{"compound": "Te segregated at the Σ5 (310)[001] symmetric tilt grain boundary in fcc Ag", "system": "on the most open Ag site of the GB, 1 solute/1.07 nm²", "method": "DFT-r2SCAN", "remark": "this method missed its lab check", "segregation energy from a substitutional site in bulk Ag (negative if bound) [eV]": -0.65}